monoclinic CsRbCaThSe₄ in P2/m | PET-MAD-S 1.6+D3(BJ) (machine-learned potential) | shear modulus (Hill average): 26.07 GPa | Young's modulus (Hill average): 63.21 GPa | highest zone-centre vibration of the computed cell: 201.9 cm⁻¹ | energy of mixing from Rb2CaThSe4 and Cs2CaThSe4 in the P2/m structure: 1.676 meV/atom | Poisson's ratio (Hill average): 0.212 | longitudinal speed of sound in a polycrystal: 3.747 km/s